formula  symmetry  method  mass density [g/cc]  decomposition energy ΔEd (compound minus competing phases) [meV per atom]  atomization energy per atom [eV/atom]
BeVO₂(AsO₄)  P1  r2SCAN meta-GGA  2.60  61  5.22